DFT results

Calculations on the reaction Co(iPr-dad)2* → Co(iPr-dad)* + iPr-dad* on Si-terminated CoSi2(111) precovered with 5.4 Cl per nm² (1.49 nm² cell, iPr-dad: 1,4-diisopropyl-1,4-diazabutadiene) with harmonic transition-state theory on RPBE//rev-vdW-DF2 (remark: DFT didn't follow the whole path; may be too fast, as any rise to the separated fragments isn't counted) yield a log10 of the reaction probability per collision from the gas (300 °C, if the layer doesn't block it) of -26.4.

With harmonic transition-state theory on optB88-vdW//rev-vdW-DF2, we obtain for the reaction Ni(Me-amd)2* → Ni(CH3NC(CH3)NCH2)(Me-amd)* + H* on Ni/Si-terminated NiSi(111) precovered with 3.9 I per nm² (1.54 nm² cell, Me-amd: N,N'-dimethylacetamidinate) (remark: the same calculation in rev-vdW-DF2 missed its lab check on clean surfaces' barriers; the barrier may be far too high, as the path may not begin at the reactant's lowest pose; the layer rearranges into a higher form than its reference, and a lower one may exist; may be too fast, as any rise to the separated fragments isn't counted) a log10 of the reaction probability per collision from the gas (300 °C, if the layer doesn't block it) of 0.0.

With harmonic transition-state theory on rev-vdW-DF2, we obtain for the reaction NiCp(NO)* → Ni(Cp)* + NO* on Ni-terminated δ-Ni2Si(100) (axes b < a < c) precovered with 13.4 Si per nm² (periodic surface cell of 1.05 square nanometres) (remark: this method missed its lab check on clean surfaces' barriers; may be too fast, as any rise to the separated fragments isn't counted) a log10 of the reaction probability per collision from the gas (300 °C) of 0.0.

With harmonic transition-state theory on r2SCAN+rVV10//rev-vdW-DF2, we obtain for the reaction CH3CH2OH* → CH2CH2OH* + H* on Mo(110) precovered with 3.6 PF3 per nm² (1.12 nm² cell) (remark: the same calculation in rev-vdW-DF2 missed its lab check on clean surfaces' barriers; any barrier to entering the layer is left out) a log10 of the reaction probability per collision from the gas (300 °C, if the layer doesn't block it) of 0.0.